First-principles data

Task: estimate the r2SCAN on HSE06 geometries result for the C_Al defect in w-AlN (charge 0, spin 1/2, about Cs symmetry, nucleus: N with 1 C at 1.48 Å and 3 Al at 1.94 to 2.03 Å, 1.48 Å from the atom with the most spin).
Answer: quadrupole coupling eQVzz/h of ¹⁴N 3.33 MHz and net spin on the atom (in its Voronoi cell) 0.025 electrons

Q: What does r2SCAN on HSE06 geometries give for C on Si's site next to interstitial O in beta-Si3N4 (space group P63/m) (charge -1, spin 1/2, about C1 symmetry, nucleus: N with 2 Si at 1.71 Å, with the most spin) (remark: this charge is never the stable one)?
A: The quadrupole coupling eQVzz/h of ¹⁴N is 5.08 MHz and the net spin on the atom (in its Voronoi cell) is 0.752 electrons.

Q: What does r2SCAN on HSE06 geometries give for Na on Ga's site in wurtzite GaN (space group P63mc) (charge -1, spin 1/2, about Cs symmetry, nucleus: N with 3 Ga at 1.94 to 1.95 Å and 1 Na at 2.26 Å, with the most spin)?
A: The quadrupole coupling eQVzz/h of ¹⁴N is 3.22 MHz and the net spin on the atom (in its Voronoi cell) is 0.696 electrons.

Task: estimate the HSE06 result for a nearest-neighbor Ge_In–N_O pair in bixbyite In2O3 (space group Ia-3) (charge +3, spin 1/2, on the In site with 6 O at a mean 2.19 Å, about C1 symmetry, nucleus: N with 1 O at 1.35 Å and 1 Ge at 1.87 Å, part of the defect and with the most spin) (remark: the sign means little, as η is near 1).
Answer: quadrupole coupling eQVzz/h of ¹⁴N -4.07 MHz and field-gradient asymmetry η 0.91

Q: What does r2SCAN on HSE06 geometries give for a nearest-neighbor N_C–O_C pair in 4H-SiC (4H polytype, charge 0, spin 1/2, on the hexagonal site of C and the quasi-cubic site of C, about Cs symmetry, nucleus: N with 3 Si at 1.78 to 1.79 Å, part of the defect, 2.73 Å from the atom with the most spin) (remark: this charge is never the stable one)?
A: The quadrupole coupling eQVzz/h of ¹⁴N is -2.07 MHz and the net spin on the atom (in its Voronoi cell) is 0.077 electrons.

Q: What does r2SCAN on HSE06 geometries give for a nearest-neighbor N_O–H_i pair in sinoite (Si2N2O) (charge +1, spin 1/2, about Cs symmetry, nucleus: N with 3 Si at 1.70 to 1.74 Å, 2.7 Å from the atom with the most spin, mean of 2 alike)?
A: The quadrupole coupling eQVzz/h of ¹⁴N is -1.15 MHz and the net spin on the atom (in its Voronoi cell) is 0.137 electrons.

Q: What does r2SCAN on HSE06 geometries give for the V_N defect in cubic BN (space group F-43m) (charge 0, spin 1/2, about D2d symmetry, nucleus: N with 4 B at 1.56 Å, 3.89 Å from the atom with the most spin, mean of 8 alike)?
A: The quadrupole coupling eQVzz/h of ¹⁴N is -0.02 MHz and the net spin on the atom (in its Voronoi cell) is 0.002 electrons.

Q: What does r2SCAN on HSE06 geometries give for a nearest-neighbor N_Si–Sn_Si pair in Si-I (charge 0, spin 1/2, about C3v symmetry, nucleus: N with 3 Si at 1.86 to 1.87 Å, part of the defect, 2.84 Å from the atom with the most spin)?
A: The quadrupole coupling eQVzz/h of ¹⁴N is -2.35 MHz and the net spin on the atom (in its Voronoi cell) is 0.118 electrons.

Task: estimate the r2SCAN on HSE06 geometries result for a nearest-neighbor C_O–N_O pair in monoclinic HfO2 (charge +2, spin 1/2, on the O site with 3 Hf at a mean 2.08 Å and the O site with 3 Hf at a mean 2.08 Å, about C1 symmetry, nucleus: N with 1 C at 1.24 Å and 3 Hf at 2.25 to 2.63 Å, part of the defect, 1.24 Å from the atom with the most spin).
Answer: quadrupole coupling eQVzz/h of ¹⁴N 2.11 MHz and net spin on the atom (in its Voronoi cell) 0.212 electrons